{"formula": "AgCoI4", "sg": "C2", "xc": "PET-OMat-S (machine-learned potential)", "highest Gamma-point phonon wavenumber of the calculated cell [1/cm]": 222.1}
{"formula": "BaHO2V", "sg": "P4/mmm", "xc": "SevenNet-l3i5 (machine-learned potential)", "highest Gamma-point phonon wavenumber of the calculated cell [1/cm]": 636.1}
{"formula": "Co2Ga4IrPd", "sg": "C2/m", "case": "C2/m ordering", "xc": "SevenNet-0 (machine-learned potential)", "highest Gamma-point phonon wavenumber of the calculated cell [1/cm]": 223.8, "Poisson's ratio (Voigt–Reuss–Hill average)": 0.455, "longitudinal sound speed in the polycrystalline material [km/s]": 3.943, "aggregate shear-wave velocity VS [km/s]": 1.132, "Debye temperature ΘD from the average sound velocity [K]": 161.4}
{"formula": "Ag2Au3CuIn4Sn2", "sg": "Pmm2", "xc": "PBEsol", "highest Gamma-point phonon wavenumber of the calculated cell [1/cm]": 182.3}
{"formula": "GeIr6Sn", "sg": "P42/mcm", "xc": "SevenNet-l3i5 (machine-learned potential)", "remark": "doubtful: it relaxed to a cell whose proportions differ from the given one's by over 8%", "highest Gamma-point phonon wavenumber of the calculated cell [1/cm]": 230.5, "energy relative to the ordered I-42m structure [meV atom⁻¹]": 6.804}
{"formula": "BeN2Si", "sg": "Pca21", "xc": "PBEsol", "highest Gamma-point phonon wavenumber of the calculated cell [1/cm]": 1011, "energy relative to the ordered Pna21 structure [meV atom⁻¹]": 112.0}
{"formula": "CuNi5Sb2", "sg": "R3m", "case": "ordering with R3m symmetry, 75% of pairs unlike", "xc": "MACE-MPA-0 (machine-learned potential)", "highest Gamma-point phonon wavenumber of the calculated cell [1/cm]": 232.0, "energy measured from that of the R-3m ordering with an unlike-pair fraction of 100% [meV atom⁻¹]": 48.12}
{"formula": "CaZrO3", "sg": "Cmcm", "xc": "rigid-ion Morse (force field)", "highest Gamma-point phonon wavenumber of the calculated cell [1/cm]": 931.8}
{"formula": "CdNa2S3SeSi", "sg": "P2", "xc": "PET-OMat-S (machine-learned potential)", "highest Gamma-point phonon wavenumber of the calculated cell [1/cm]": 505.9, "energy relative to the ordered Cm structure [meV atom⁻¹]": -0.539}
{"formula": "CuIn2NaSe4", "sg": "Aem2", "xc": "PBEsol", "highest Gamma-point phonon wavenumber of the calculated cell [1/cm]": 226.0, "energy relative to the ordered I-42m structure [meV atom⁻¹]": 26.19}
{"formula": "Au2Ni3PdTa2", "sg": "I212121", "xc": "EAM (force field)", "highest Gamma-point phonon wavenumber of the calculated cell [1/cm]": 222.9, "energy relative to the ordered C222 structure [meV atom⁻¹]": 10.32}
{"formula": "Li3O4U", "sg": "P2/c", "xc": "PBEsol", "highest Gamma-point phonon wavenumber of the calculated cell [1/cm]": 680.1, "maximum spin magnetic moment on a single atom [μB]": 0.805, "energy relative to the ordered I4/mmm structure [meV atom⁻¹]": 54.93}
{"formula": "Cs2Cu2ZrTe4", "sg": "C2", "xc": "PET-OMAD-S (machine-learned potential)", "highest Gamma-point phonon wavenumber of the calculated cell [1/cm]": 245.4, "energy measured from that of the C222 ordering with an unlike-pair fraction of 100% [meV atom⁻¹]": 108.8}
{"formula": "O6PbSr2Zr", "sg": "Pmna", "xc": "PBEsol", "highest Gamma-point phonon wavenumber of the calculated cell [1/cm]": 750.5, "energy relative to the ordered C2/m structure [meV atom⁻¹]": 3.148}
{"formula": "Ag2AsCuS4", "sg": "Ama2", "xc": "MACE-MPA-0 (machine-learned potential)", "highest Gamma-point phonon wavenumber of the calculated cell [1/cm]": 313.5, "energy relative to the ordered I-4 structure [meV atom⁻¹]": 83.09}
{"formula": "CHf4O", "sg": "Pmm2", "xc": "MACE-MPA-0 (machine-learned potential)", "highest Gamma-point phonon wavenumber of the calculated cell [1/cm]": 525.9, "energy relative to the ordered I41md structure [meV atom⁻¹]": -0.628}
{"formula": "BaPbHfNbO6", "sg": "P4/nmm", "xc": "MACE-MPA-0 (machine-learned potential)", "highest Gamma-point phonon wavenumber of the calculated cell [1/cm]": 679.4, "energy relative to the ordered F-43m structure [meV atom⁻¹]": -1.435}
{"formula": "NaAu3ZrTe4", "sg": "Imm2", "xc": "SevenNet-l3i5 (machine-learned potential)", "highest Gamma-point phonon wavenumber of the calculated cell [1/cm]": 231.6, "energy relative to the ordered P-43m structure [meV atom⁻¹]": 63.83}
{"formula": "AgLiWO4", "sg": "C2", "case": "C2 order", "xc": "PET-OMAD-S (machine-learned potential)", "highest Gamma-point phonon wavenumber of the calculated cell [1/cm]": 884.4, "energy relative to the ordered I-4 structure [meV atom⁻¹]": 259.0}
{"formula": "Sn3U", "sg": "P4/mmm", "xc": "MACE-MPA-0 (machine-learned potential)", "highest Gamma-point phonon wavenumber of the calculated cell [1/cm]": 136.9}
{"formula": "LuSbO3", "sg": "R3m", "xc": "r2SCAN", "highest Gamma-point phonon wavenumber of the calculated cell [1/cm]": 722.5}
{"formula": "Hf2O6PbSr", "sg": "Pmma", "case": "ordering with Pmma symmetry, 67% of pairs unlike", "xc": "MACE-MPA-0 (machine-learned potential)", "highest Gamma-point phonon wavenumber of the calculated cell [1/cm]": 765.4, "energy relative to the ordered Imm2 structure [meV atom⁻¹]": 6.083}
{"formula": "F2OPu2S", "sg": "I222", "xc": "SevenNet-l3i5 (machine-learned potential)", "highest Gamma-point phonon wavenumber of the calculated cell [1/cm]": 340.5, "energy measured from that of the P-4m2 ordering with an unlike-pair fraction of 33% [meV atom⁻¹]": -105.2}
{"formula": "LaRh2Si2", "sg": "I4/mmm", "xc": "PET-OMat-S (machine-learned potential)", "highest Gamma-point phonon wavenumber of the calculated cell [1/cm]": 337.2}